{"compound": "InGaZnO₄ in the amorphous phase", "system": "O atom (neighbours Ga at 1.83 Å (which has 4 O), Zn at 1.97 Å (5 O), Ga at 2.00 Å (4 O); 2.43 Å from the defect) at interstitial H (charge -1; as H on metal; nearest metals Ga at 1.6 Å, Ga at 2.6 Å, In at 2.7 Å, Zn at 2.9 Å and Ga at 3.0 Å)", "method": "r²SCAN", "remark": "not checked against measurements; a learned potential made the glass; usually not the lowest form at this charge; without the cell's charged background, about 0.2 eV higher per unit of positive charge; with the core hole its sign may differ", "O 1s binding energy shift in the initial-state approximation, relative to the O mean in the pristine film [eV]": -0.62, "initial-state O 1s core-level binding energy shift relative to the same atom in the defect-free structure [eV]": -0.65}